Simulation summary

[ωB97M-V//r²SCAN+rVV10 with a CCSD(T) cluster correction] Si(111) terminated with one H per outermost Si atom, etch step (*Si)SiF3 + H2O(g) → *SiH + SiF3(OH)(g) (H2O breaking the last Si-Si back bond; once the site has reacted with 2 HF), cell area 1.15 nm² (remark: not checked against measurements): adsorption energy before reaction (negative if bound) = -0.21 eV, reaction energy (from the separated reactants to the separated products) = -1.41 eV, reaction energy (from the separated reactants to the adsorbed products, before desorption) = -1.79 eV, desorption energy of the gaseous product = 0.37 eV
[rev-vdW-DF2] HBr adsorbed on N-terminated ε-TaN(10-11) (remark: this method missed its lab check on binding energies): harmonic free energy of adsorption at 10 Pa (200 °C) = 0.21 eV, harmonic free energy of adsorption at 10 Pa (300 °C) = 0.43 eV, harmonic free energy of adsorption at 10 Pa (400 °C) = 0.64 eV
[PBEsol on HSE06 geometries] β-gallium sesquioxide (C2/m, No. 12), As_O, charge 0, spin 1/2, on the O site with 3 Ga at a mean 1.91 Å, about Cs symmetry, nucleus: Ga with 3 O at 1.83 to 1.84 Å and 1 As at 2.26 Å, 2.26 Å from the atom with the most spin (remark: this charge is never the stable one): quadrupole coupling eQVzz/h of ⁶⁹Ga = -5.90 MHz, net spin on the atom (in its Voronoi cell) = 0.011 electrons
[binary-encounter-Bethe (BEB) theory on Hartree-Fock orbitals with an ωB97M-V threshold] gaseous MoCp2(NH2), name: amidobis(cyclopentadienyl)molybdenum (remark: not checked against measurements; Hartree-Fock's electronic state may differ from DFT's): total electron-impact ionization cross section at 50 eV = 28.9 Å², total electron-impact ionization cross section at 70 eV = 30.4 Å², total electron-impact ionization cross section at 100 eV = 29.4 Å², total electron-impact ionization cross section at 200 eV = 23.3 Å², total electron-impact ionization cross section at 500 eV = 13.6 Å², total electron-impact ionization cross section at 1000 eV = 8.27 Å²
[r²SCAN+rVV10] Et2O adsorbed on hydroxylated α-Al2O3(0001), with 15.3 bridging OH per nm², adsorbed without dissociation, 0.73/nm² (remark: not checked against measurements): adsorption energy (negative if bound) = -0.70 eV
[DFT-PBEsol] homoepitaxial Ag cluster of 3 atoms on Ag(111), most stable configuration found, no reaction with the surface (remark: the same calculation in r2SCAN+rVV10 missed its lab check): binding energy per atom against isolated adatoms (positive if bound) = 0.15 eV, energy to detach one atom as an isolated adatom = 0.30 eV, energy per atom relative to the bulk metal = 0.60 eV, binding energy per atom against free atoms (positive if bound) = 2.49 eV
[B2GP-PLYP-D3(BJ)//ωB97X-D3(BJ)] gas-phase dissociation SnCl3(OEt) → SnCl2(OEt) + Cl (remark: not checked against measurements): bond dissociation energy at 0 K = 3.53 eV
[transition-state theory on HSE06-D3(BJ)//r²SCAN+rVV10] a-Si3N4 with an areal density of 4.3 per nm² for NH2 and 4.3 per nm² for NH, reaction [C7H5O2]* + MoCl5 → Cl* + [C7H5O2]MoCl4 at a full inhibitor layer of benzoic acid (bound by PhCOOH + NH2* → C7H5O2* + NH3; 4.3 per nm²), less one molecule per cell,, at a gas pressure of 10 Pa, in a 1.16 nm² simulation cell (remark: not checked against measurements; its edge-sharing tetrahedra may be unusually reactive; its electronic state is in doubt; one patch of a glass that a learned potential made; the slab has a lower form; with estimated vibrations): log10 of the net rate per site in s⁻¹, ignoring competing reactions (250 °C) = -17.2, log10 of the net rate per site in s⁻¹, ignoring competing reactions (400 °C) = -13.8, log10 of the net rate per site in s⁻¹, ignoring competing reactions (550 °C) = -11.7
[RPBE//r²SCAN+rVV10] (01-12) face of α-AlF3 after addition of one AlF3 formula unit, reaction Al* + CO(g) → Al(CO)* at the added Al atom (originally bonded to 5 F), cell area 1.92 nm² (remark: not checked against measurements; a state may be metastable): reaction energy of the ligand's uptake = 0.03 eV
[r²SCAN+rVV10] free-standing (101) slab of nonpolar orthorhombic (Pbcn) Hf0.5Zr0.5O2 with 7 cation layers, clean slab, Hf and Zr on alternating planes, indexed to a 4.9 × 5.7 × 5.2 Å bulk cell (remark: not checked against measurements; the k-mesh can miss a band edge): electron affinity (from the bulk band edge, mean of both faces) = 1.94 eV
[optB88-vdW//r²SCAN+rVV10] bare (100) face of TiN, reaction Mo(NMe2)4 → C8H23MoN4* + H* (by C-H scission, on the surface's metal atoms; Mo(NMe2)4 = tetrakis(dimethylamido)molybdenum) at a full inhibitor layer of butanethiol (bound by BuSH → C4H9S* + ½ H2; 5.6 per nm²), less one molecule per cell,, supercell area of 1.78 nm² (remark: not checked against measurements; from a constrained structure, not a true saddle; the inhibitors move aside, over an unknown barrier; the reference layer relaxed to a lower form): transition-state energy (relative to the separated reactants) = 3.13 eV, shift of the transition-state energy by the inhibitor (inhibited less uninhibited surface, each at its best site) = 5.80 eV
[HSE06 (partly with r²SCAN force constants) + T-matrix and Boltzmann transport] 4H-SiC (P63mc), Mg on C's site, 4H polytype, quasi-cubic (k) C site, neutral, Mg relaxed off the site, like an interstitial beside a vacancy, 1e20 defects/cm³ (remark: the same calculation in r2SCAN missed its lab check; from a small supercell, whose images affect the defect strongly): mean phonon-defect scattering rate from the force-constant change alone (2 THz) = 0.66 ns⁻¹, mean phonon-defect scattering rate from the force-constant change alone (3 THz) = 4.2 ns⁻¹, mean phonon-defect scattering rate from the force-constant change alone (4 THz) = 20 ns⁻¹, mean phonon-defect scattering rate from the force-constant change alone (6 THz) = 250 ns⁻¹, mean phonon-defect scattering rate from the force-constant change alone (8 THz) = 210 ns⁻¹, mean phonon-defect scattering rate from the force-constant change alone (12 THz) = 220 ns⁻¹